{"formula": "Cr16Si2Al9", "sg": "Fmm2", "case": "far pair", "xc": "PET-MAD-S 1.6 (machine-learned potential)", "binding energy Eb of the defect pair (negative for attraction) [eV]": 0.063}
{"formula": "WCoGe2Si2", "sg": "P4/mmm", "xc": "rMS-RPBEl", "density of states within about 0.4 eV of the Fermi energy [states/eV per atom]": 0.319}
{"formula": "Sc2InAl3N6", "sg": "Pmm2", "case": "oxygen substituting for nitrogen (next to 4 Al and 2 In), 1 in 24", "xc": "rev-vdW-DF2", "remark": "doubtful: it includes the strain energy of another functional's geometry", "energy of substitution [eV]": -2.4}
{"formula": "ThNiPb", "sg": "F-43m", "case": "(110) surface, 9.3 Å film", "xc": "HSEsol+SOC", "calculated smallest direct gap [eV]": 0.239}
{"formula": "CaAgTeF", "sg": "P4/nmm", "xc": "DFT-PBEsol", "calculated band gap [eV]": 1.3}
{"formula": "CaCo6As4", "sg": "P-6m2", "case": "iridium substituting for cobalt (11-fold site), 1 in 18", "xc": "rVV10", "remark": "doubtful: it includes the strain energy of another functional's geometry", "energy of substitution [eV]": 0.1}
{"formula": "InGa6As7", "sg": "Cm", "case": "neutral vacancy on the gallium sublattice (site 5 of 6), 42-atom cell, from the pure elements", "xc": "PBEsol+D3(BJ)", "remark": "doubtful: it includes the strain energy of another functional's geometry", "E_form [eV]": 3.4}
{"formula": "NbMo7", "sg": "R-3m", "case": "neutral antisite molybdenum on the niobium sublattice, 32-atom cell", "xc": "hybrid DFT (HSE06)", "density of states within about 0.4 eV of the Fermi energy [states/eV per atom]": 0.420}